| crystal | space group | case | method | remark | result |
|---|---|---|---|---|---|
| Mn2CoNi | P4/mmm, no. 123 | - | PET-OMat-S (machine-learned potential) | without LO-TO splitting | top zone-centre optical mode 264 cm^-1 |
| NaLaO2 | I41/amd, no. 141 | (001) face, t_film = 11.4 Å | HSE06@PBE | - | electron affinity χ 0.98 eV |
| Cd2Hg2SeTe3 | Cm | - | SCAN | doubtful: it includes the strain energy of another functional's geometry | E_mix (ref. Cd4SeTe3 and Hg4SeTe3, both Cm) 3.243 meV atom⁻¹ |
| BaRu2P2 | I4/mmm | - | PBEsol | - | electronic density of states near the Fermi level (within about 0.2 eV) 0.324 states/eV per atom |
| ZnCd3S3Se | Amm2, no. 38 | - | RPBE | - | calculated E_gap 1.17 eV |
| RuB2 | Pmmn | - | PW91 | doubtful: it includes the strain energy of another functional's geometry | formation energy -0.27 eV/atom |
| PtS2 | P-3m1, no. 164 | two-dimensional (2D) nanosheet, 3-layer slab | PBE+D3(BJ) | - | ⟨dNN⟩ 2.392 Å; thickness between the outermost atoms 11.90 Å; mean layer spacing 4.723 Å |
| CuInTe2 | P-4m2, no. 115 | two-dimensional (2D) nanosheet, 3-layer slab | PBE+D3(BJ) | - | cleavage energy 0.49 J m⁻² |
| D019 YAl3 | P63/mmc | neutral Al interstitial, 24-atom cell, Al-rich | r2SCAN | - | E_form 3.96 eV |
| RbAu4In2 | I4/mcm, no. 140 | neutral Au on the In site (Au_In), 28 atoms per supercell, pure elements as reference | PBEsol | - | E_form 0.65 eV |
| TaV2W3 | Cmmm, no. 65 | - | LDA | - | electronic density of states near the Fermi level (within about 0.2 eV) 0.763 states/eV per atom; Hill shear modulus 98.47 GPa; aggregate Young's modulus Y (VRH) 263.8 GPa |
| FePtSi2 | P21, no. 4 | (001) face, t_film = 4.7 Å | WC | doubtful: the gap is so narrow that the bands may be crossed or inverted | calculated E_gap 0.05 eV |